Computed values

compound & symmetry & method & formation enthalpy [eV atom⁻¹] & experimental value \\
\hline
La$_2$CoRu & Amm2 & r2SCAN & -0.06 & - \\
LiMg$_7$GeV$_{15}$O$_{32}$ & P1 & r2SCAN+U & -2.64 & - \\
hexagonal CuFeO$_2$ & - & r2SCAN & -1.22 & CuFeO2 (R-3m): formation enthalpy = -127.3 kcal/mol (single crystal, 298 K) \\
ScZrBi$_2$ & Pnnm & r2SCAN+rVV10 & -0.66 & - \\
Dy$_{15}$SbO$_{24}$ & R3 & r2SCAN & -3.73 & - \\
CrSiTe$_3$ & R$\bar{3}$ & r2SCAN+rVV10 & -0.33 & - \\
BiScO$_4$ & P2/c & r2SCAN+rVV10 & -2.21 & - \\
Ni$_3$Ga$_4$ & R$\bar{3}$m & r2SCAN & -0.38 & - \\